Calculated properties

We ran PET-OMat-S (machine-learned potential) on ZrGeN2 (space group R-3m) (remark: without LO-TO splitting) and found that its highest Γ-point phonon frequency is 503 cm-1.